Computed values

C14 Laves phase PrMn2 / r2SCAN / volume-specific absorption cross-section σ_abs/V of a small sphere in H₂O (400–700 nm): 19 μm²/μm³ / volume-specific absorption cross-section σ_abs/V of a small sphere in H₂O (700–1350 nm): 4.4 μm²/μm³
FrCuCl6 (P-1) / r2SCAN+rVV10 / cell volume per atom: 29.7 Å³ per atom